Computed values

RuNiGe4 in R-3m, +1% biaxial strain in the (10-10) plane / r2SCAN meta-GGA / atomic volume: 16.1 A^3/atom